First-principles data

crystal, space group, case, method, remark, substitutional energy [eV]
La2Rh3Zn, R-3m, "Al substituting for Zn, 1 in 4", r2SCAN, -, -1.0
tetragonal Hg₂GeSe₄, "I4̄, #82", "Li(Hg) center (site 2 of 2), site fraction 1/10", r2SCAN+SOC, doubtful: it includes the strain energy of another functional's geometry, -0.9
tetragonal La₂Rh₃ZnSi₄, "P4̄m2, #115", "Co(Rh) center (5-fold site), site fraction 1/12", MACE-MPA-0 (machine-learned potential), -, 0.7
BaZn2, Imma, "La substituting for Ba, 1 in 8", WC, doubtful: it includes the strain energy of another functional's geometry, -0.8
monoclinic Zr₂Ta₂WC₅, "C2/m, #12", "B(C) center (next to 3 Ta and 3 Zr), site fraction 1/15", r2SCAN+D3(BJ), -, 0.6
rhombohedral Y₂Ir₃Zn, "R3̄m, #166", "Rh(Ir) center, site fraction 1/12", PET-OMat-S (machine-learned potential), -, 0.0
tetragonal Sr₂PdIn₂Sn₄, "I4/mmm, #139", "La(Sr) center, site fraction 1/8", LDA, doubtful: it includes the strain energy of another functional's geometry, -0.4
InCuGa2O4, P-1, "S substituting for O (site 2 of 4), 1 in 16", PBEsol, doubtful: it relaxed to a cell whose proportions differ from the given one's by over 8%, 2.1